- H₂CuSe₂O₆ (P2₁/c, No. 14), silver replacing copper (Ag_Cu), site fraction 1/4: HSE06 (remark: not the ground state; doubtful: the cells may be in different spin or electronic states, so their differences needn't come from the stated change) theoretical widest gap near the Fermi level 2.330 eV, theoretical gap between filled and empty levels 2.330 eV, net spin moment of the cell 2 μB